DFT (r2SCAN) gives a complex of Mg incorporated on the Si sublattice and P incorporated on the Si sublattice in β-silicon nitride (charge -1, atom: N with 1 P at 1.57 Å, 1 Si at 1.70 Å and 1 Mg at 1.98 Å, 1.6 Å from the defect) a ground-state partial charge on nitrogen from Bader analysis of -2.22 e and a defect-induced change in the Bader charge on nitrogen of 0.09 e.